Computed values

Formula & System & Functional & Remark & Mean bond length of NH bound to 3 cations (at the polarization's positive face) [Å] & Mean Bader charge of NH bound to 3 cations (at the polarization's positive face) [e] & Mean bond length of NH2 bound to 2 cations (at the polarization's positive face) [Å] & Mean Bader charge of NH2 bound to 2 cations (at the polarization's positive face) [e] \\
\hline
free-standing wurtzite (P6_3mc) GaN(0001) slab with 6 cation layers & 2×2 slab, positive and negative faces covered with OH⁻ and H⁺, respectively, at 3 per 35 Å² each & r2SCAN+rVV10 & not checked against measurements & 2.05 & -1.05 & 2.06 & -0.54 \\